DFT results

Ta₄NiGe [P4/mcc] was studied in r2SCAN, from the Fermi surface, where its average plasma frequency ωp equals 2.48 eV.

Within r2SCAN, from the Fermi surface, Ta₄NiSi [P4/mcc] is found to have an average plasma frequency ωp of 2.51 eV.

ordered Mg₀.₇₅Zn₀.₂₅ [P6₃/mmc] was studied in r2SCAN, from the Fermi surface, where its average plasma frequency ωp equals 6.28 eV.